Computed values

orthorhombic Ba5 O11 Ti3 in Imm2, orthorhombic by hybrid DFT (HSE06) -> theoretical electronic band gap 3.6 eV